Calculations on an O atom (in HO2; bonded to H and O, and to La of the surface; donating an H bond to O) of the adsorbed product of the step OH* + H2O2 → OOH* + H2O on hydroxylated h-La<sub>2</sub>O<sub>3</sub>(0001) with 10.0 OH nm⁻² (adsorption density 0.83 nm⁻²) with r²SCAN ΔSCF on r²SCAN+rVV10 geometries (remark: its lab check passed, but had no case like this; one of several forms of this termination; the surface is metastable, as it has a lower form; the substrate's O line converged slowly; the product may have lower forms) yield a ΔBE_initial(O 1s) vs. substrate peak of 3.15 eV.